First-principles data

formula & symmetry & functional & result \\
\hline
FeGaAl & Pmmm, no. 47 & r²SCAN & ħω_p (intraband, unscreened) 1.87 eV; smallest principal value of unscreened ħω_p 1.30 eV; ħω of the lowest plasmon 15.72 eV; solar absorptance of an opaque sample 50 %; luminous transmittance T_lum for a 10 nm thin film 31 %; hyperbolic spectral bandwidth Δ(ħω) 0.00 eV \\
BaMgIrGa₂ & P4/mmm, no. 123 & r²SCAN & ħω_p (intraband, unscreened) 2.71 eV; smallest principal value of unscreened ħω_p 2.62 eV; ħω of the lowest plasmon 12.23 eV; solar absorptance of an opaque sample 59 %; luminous transmittance T_lum for a 10 nm thin film 29 %; hyperbolic spectral bandwidth Δ(ħω) 0.00 eV \\
LaAu₂Ge₂ & P4/nmm, no. 129 & r²SCAN & ħω_p (intraband, unscreened) 4.40 eV; smallest principal value of unscreened ħω_p 3.43 eV; ħω of the lowest plasmon 12.86 eV; solar absorptance of an opaque sample 41 %; luminous transmittance T_lum for a 10 nm thin film 21 %; hyperbolic spectral bandwidth Δ(ħω) 0.00 eV \\
Sr₂Pt₄Sn₃Si & P-4m2, no. 115 & r²SCAN & ħω_p (intraband, unscreened) 4.75 eV; smallest principal value of unscreened ħω_p 2.86 eV; ħω of the lowest plasmon 12.22 eV; localised surface plasmon Q factor (−ε1/ε2) for 633 nm light 0.76; solar absorptance of an opaque sample 35 %; luminous transmittance T_lum for a 10 nm thin film 38 % \\
Ru₂Si & Cm, no. 8 & r²SCAN & ħω_p (intraband, unscreened) 3.78 eV; smallest principal value of unscreened ħω_p 2.24 eV; solar absorptance of an opaque sample 39 %; luminous transmittance T_lum for a 10 nm thin film 18 %; hyperbolic spectral bandwidth Δ(ħω) 0.00 eV; average interband contribution to Im(ε) in the 800–2500 nm range 48 \\
ScFeRu & Imma, no. 74 & r²SCAN & ħω_p (intraband, unscreened) 3.88 eV; smallest principal value of unscreened ħω_p 3.37 eV; ħω of the lowest plasmon 9.46 eV; localised surface plasmon Q factor (−ε1/ε2) for 633 nm light 0.21; solar absorptance of an opaque sample 37 %; luminous transmittance T_lum for a 10 nm thin film 18 % \\
La₄Pd₂Cu₅ & P2/m, no. 10 & r²SCAN & ħω_p (intraband, unscreened) 3.30 eV; smallest principal value of unscreened ħω_p 3.00 eV; ħω of the lowest plasmon 11.05 eV; localised surface plasmon Q factor (−ε1/ε2) for 633 nm light 0.34; solar absorptance of an opaque sample 41 %; luminous transmittance T_lum for a 10 nm thin film 34 % \\
CaMg₆Zn₆ & Immm, no. 71 & r²SCAN & ħω_p (intraband, unscreened) 5.73 eV; smallest principal value of unscreened ħω_p 5.49 eV; ħω of the lowest plasmon 11.62 eV; localised surface plasmon Q factor (−ε1/ε2) for 633 nm light 1.2; solar absorptance of an opaque sample 20 %; luminous transmittance T_lum for a 10 nm thin film 18 % \\
Mg₂PtAl₆ & P-3m1, no. 164 & r²SCAN & ħω_p (intraband, unscreened) 5.45 eV; smallest principal value of unscreened ħω_p 4.45 eV; ħω of the lowest plasmon 15.52 eV; localised surface plasmon Q factor (−ε1/ε2) for 633 nm light 0.41; solar absorptance of an opaque sample 29 %; luminous transmittance T_lum for a 10 nm thin film 15 % \\
Co2ZnAl & P4/mmm & r²SCAN & ħω_p (intraband, unscreened) 4.73 eV; smallest principal value of unscreened ħω_p 4.48 eV; ħω of the lowest plasmon 17.49 eV; localised surface plasmon Q factor (−ε1/ε2) for 633 nm light 0.26; solar absorptance of an opaque sample 45 %; luminous transmittance T_lum for a 10 nm thin film 30 % \\
Mo2Si & I4/mcm & r²SCAN & ħω_p (intraband, unscreened) 4.90 eV; smallest principal value of unscreened ħω_p 4.06 eV; ħω of the lowest plasmon 23.10 eV; solar absorptance of an opaque sample 39 %; luminous transmittance T_lum for a 10 nm thin film 18 %; hyperbolic spectral bandwidth Δ(ħω) 0.00 eV \\
HfNiP & P6₃/mmc, no. 194 & r²SCAN & ħω_p (intraband, unscreened) 4.44 eV; smallest principal value of unscreened ħω_p 4.20 eV; ħω of the lowest plasmon 18.26 eV; solar absorptance of an opaque sample 52 %; luminous transmittance T_lum for a 10 nm thin film 31 %; hyperbolic spectral bandwidth Δ(ħω) 0.00 eV \\